Computed values

Crystal & Symmetry & Case & measured & Theory & Remark & IP [eV] \\
\hline
AgCuI2 & P21/m & sheet, 2 layers & - & rSCAN & - & 5.22 \\
Sb2S3 & - & sheet & - & PBE+D3(BJ) & - & 5.49 \\
wurtzite zinc(II) sulfide & - & (11-20) slab, film 9.5 angstroms in thickness & ZnS (phase not stated): ionisation energy 7.6 eV & LDA & - & 6.34 \\
Sn3S2Se4 & #8 & nanosheet, 2 ML & - & PBE+D3(BJ) & doubtful & 5.84 \\
K2PtH4 & #139 & (100) slab, film 5.7 angstroms in thickness & - & PBE & - & 4.54 \\
CdSiP2 & - & (11-20) film, about 8 Å thick (on the ordered crystal's own axes) & - & AM05 & - & 5.03 \\
W3S4Se2 & #8 & nanosheet, 1 monolayer & - & r²SCAN+D3(BJ) & doubtful & 5.44 \\
WMoS2Se2 & #8 & nanosheet, 2 ML & - & LDA & doubtful & 5.45 \\
MgGeBr6 & - & nanosheet & - & PBE & - & 7.16 \\
W2Mo2S5Se3 & - & nanosheet & - & HSEsol & doubtful & 5.80 \\
SiGe2N4 & P21/m & (010) surface, 6.0 Å film & - & HSE06@PBE & - & 7.00 \\
Cd2Zn3S4Se & #160 & (11-20) slab, film 8.0 angstroms in thickness & - & LDA & - & 6.33 \\